Calculated properties

crystal & space group & system & method & density of states within about 0.4 eV of the Fermi energy [states/eV per atom] \\
\hline
MgPt4PdSb & P4/mmm & neutral Pd-on-Mg antisite, 28-atom cell & DFT-PBEsol & 0.557 \\
Pt3Ni5Ge5Si3 & Cm & - & DFT-HSE06 & 0.244 \\
monoclinic SnInAg₅ & C2/c, No. 15 & point defect Hg_In, 1 in 4 & DFT-r2SCAN & 0.252 \\
triclinic Ag₁₅Pt₁₉Zn₂ & P1, No. 1 & close pair & BEEF-vdW & 0.691 \\